trigonal Sn₂SiGe₃ (P3m1) by PET-OMAD-S (machine-learned potential) → elastic stiffness constant C44 25.27 GPa
trigonal MoSeTe (P3̄m1), nanosheet, 1 ML by rVV10 (remark: doubtful) → VBM depth below vacuum 4.86 eV
ordered MoTe₀.₅Se₁.₅, nanosheet by PBE (remark: doubtful) → workfunction 4.67 eV
alpha-NiS (P6₃/mmc) by PBE (remark: doubtful: it includes the strain energy of another functional's geometry) → E_f -0.32 eV/atom [experiment: formation enthalpy = -92.8 kJ/mol (NiAs type, 298 K)]
monoclinic InGa₂Al₂As₅ (Cm) by PBE → m_e* 0.04 m₀
cubic Y₄PS₃ (Pm3̄m) by LDA → mean atomic volume 20.2 Å³/atom
CaIn2Si2 (P4mm) by WC (remark: doubtful) → density of states within about 0.4 eV of the Fermi energy 0.199 states/eV per atom
body-centered tetragonal In (001) surface, 18.0 Å thick layer by PET-OMAD-S (machine-learned potential) (remark: doubtful) → surface energy 0.44 J/m² [experiment: In (I4/mmm): mean surface energy = 0.674 J/m² (high temperature, near melting point)]
Zr2NbMoC4 (P-1) by r2SCAN → density of states within about 0.4 eV of the Fermi energy 0.342 states/eV per atom
trigonal TiTaNbC₃ (112̄0) surface (P3m1), 4.6 Å thick layer by PBE → workfunction 3.94 eV
orthorhombic ordered Hf₀.₅Zr₀.₅O₂ (010) surface (Pmmn), 7.1 Å thick layer by LDA → ⟨d_NN⟩ 1.997 angstrom, film thickness t from the outermost nuclear positions 5.630 angstrom, shortest interatomic distance d_min 1.966 angstrom
tetragonal MnHg₂S₃ (I4̄m2), Bi incorporated on the Hg sublattice (Bi_Hg), substituted fraction x = 1/8 by SevenNet-0 (machine-learned potential) → substitution energy E_sub 0.07 eV
fcc Ag by r2SCAN → total DOS at the Fermi energy 0.253 states/eV per atom, average Fermi velocity 14.97 10⁵ m/s
monoclinic Cd₆TeSSe₄ (Cm) by PBEsol+D3 → m_e* 0.05 m₀
orthorhombic VSn₃O₈ (Immm) by PBE → mean Sn–neighbor distance (6 nearest neighbors) 2.088 angstrom
rock-salt YAs (001) surface (Fm3̄m), 11.7 Å thick layer by PBEsol → surface energy 0.78 J/m²
TaO2 (I41/amd), (110) surface, 7.1 Å film by rev-vdW-DF2 → density of states within about 0.2 eV of the Fermi energy 0.147 states/eV per atom
3R-WS₂ (R3m), nanosheet, 5L by MACE-MPA-0+D3(BJ) (machine-learned potential) → energy of cleavage 0.49 J/m²
rhombohedral ordered Ga₀.₅Sc₀.₅N (R3m) by r2SCAN → theoretical min. direct gap 2.745 eV
YRu2P2 (I4/mmm), (100) surface, 10.0 Å film by AM05 (remark: doubtful: it includes the strain energy of another functional's geometry) → surface energy 2.24 J/m²
rock-salt LiI (110) surface, 12.8 Å thick layer by PBEsol → electron affinity 2.07 eV [experiment: LiI (Fm-3m): electron affinity = 1.4 eV]
monoclinic Ga₄AlAs₂P₂Sb (Cm) by r2SCAN+SOC (remark: doubtful: it includes the strain energy of another functional's geometry) → mixing energy relative to Ga₄AlAs₄Sb and Ga₄AlP₄Sb in the Cm structure 1.661 meV per atom
InSb₃S₃Te₃, nanosheet by PBE → ⟨d_NN⟩ 2.750 angstrom, geometric thickness (center to center of the outermost atoms) 7.126 angstrom, lattice parameter along the a axis 4.128 angstrom, cell length b 7.164 angstrom, mean S–neighbor distance (3 nearest neighbors) 2.731 angstrom
tetragonal Al₈AsP₃Sb₄ (I4̄m2) by r2SCAN+D3(BJ) → mean atomic volume 24.7 Å³/atom
InGaSSe (R3m), Pb substituting for In, 1 in 7 by PBE+D3(BJ) → substitution energy E_sub 1.38 eV
hexagonal WSeS (P6̄m2), Cl incorporated on the S sublattice (Cl_S), substituted fraction x = 1/8 by PBE+D3(BJ) → lattice parameter along the a axis 3.218 angstrom, lattice parameter c 12.48 angstrom, average bond length at the dopant site (3 nearest neighbors) 2.537 angstrom, ΔV_atom/V_atom 0.300 %
hexagonal MoN (112̄0) surface (P6₃/mmc), 7.1 Å thick layer by LDA → workfunction 4.33 eV [experiment: MoN (phase not stated): work function = 5.33 eV (capacitor top electrode material)]
trigonal InGaAsSb (112̄0) surface (P3m1), 8.7 Å thick layer by PBE → VBM depth below vacuum 4.86 eV
RhCuF8 (Imm2) by SevenNet-l3i5 (machine-learned potential) → lowest zone-centre optic mode frequency (negative when imaginary) 53.66 cm⁻¹
orthorhombic CuInAl (110) surface (Fmmm), 4.4 Å thick layer by PBE (remark: doubtful: it includes the strain energy of another functional's geometry) → surface energy 0.90 J/m²
monoclinic InSbSeTe₂ (Cm), neutral Te on the Se site (Te_Se) (3-fold site), 30-atom cell, chemical potentials of the pure elements by MACE-MPA-0+D3(BJ) (machine-learned potential) → formation energy 0.20 eV
tetragonal Hf₂ZrTiO₈ (P4̄2m), neutral interstitial Ti (Tiᵢ), 24 atoms per supercell by PBE → theoretical maximum gap around the Fermi energy 2.310 eV, theoretical E_LUMO − E_HOMO 0.734 eV